Calculated properties

At the r²SCAN level, an In atom (bonded to 5 O; 3.54 Å from the defect) at an O vacancy holding two H (charge +2; as one H on metal and a hydroxyl; the missing O was bonded to 1 In and 3 Zn; nearest metals Zn at 1.9 Å, In at 1.9 Å, Zn at 2.0 Å, Zn at 3.1 Å and Zn at 3.2 Å) in InGaZnO4 in a low-density amorphous state at 4.75 g/cm³ (remark: not checked against measurements; a learned potential made the glass; without the cell's charged background, about 0.2 eV higher per unit of positive charge; with the core hole its sign may differ) shows an initial-state In 1s binding-energy shift (relative to its element's mean in the defect-free film) of 0.16 eV and an initial-state In 1s binding-energy shift (relative to the same atom without the defect) of -0.01 eV.